## a single Ru adatom on bare α-Al2O3(0001), unreacted with the surface
DFT-PBEsol results
remark: the same calculation in r2SCAN+rVV10 missed its lab check
atomic binding energy to the surface, referenced to the atom in vacuum (positive if bound): 2.20 eV

## single Ti adatom on a free monolayer of MoS2, with one top S in 16 missing, adsorbed without reacting with the surface
r²SCAN+rVV10 results
remark: this method missed its lab check
atomic binding energy to the surface, referenced to the atom in vacuum (positive if bound): 5.17 eV

## Co adatom on bare TiN(100), adsorbed without reacting with the surface
r²SCAN+rVV10 results
remark: this method missed its lab check
atomic binding energy to the surface, referenced to the atom in vacuum (positive if bound): 2.33 eV

## a single Ta adatom on bare Si(100), with buckled dimers (p(2×2)), unreacted with the surface
DFT-PBEsol results
remark: the same calculation in r2SCAN+rVV10 missed its lab check; may include a change of the surface itself
atomic binding energy to the surface, referenced to the atom in vacuum (positive if bound): 7.57 eV

## single Pd adatom on monolayer WSe2, adsorbed without reacting with the surface
rev-vdW-DF2 results
remark: the same calculation in r2SCAN+rVV10 missed its lab check
atomic binding energy to the surface, referenced to the atom in vacuum (positive if bound): 1.97 eV

## Ir adatom on Mo(110), adsorbed without reacting with the surface
RPBE results
remark: the same calculation in r2SCAN+rVV10 missed its lab check
atomic binding energy to the surface, referenced to the atom in vacuum (positive if bound): 6.69 eV

## single In adatom on Ru(0001), with a quarter layer of O in hcp hollows (2×2), adsorbed without reacting with the surface
DFT-PBEsol results
remark: the same calculation in r2SCAN+rVV10 missed its lab check
atomic binding energy to the surface, referenced to the atom in vacuum (positive if bound): 3.10 eV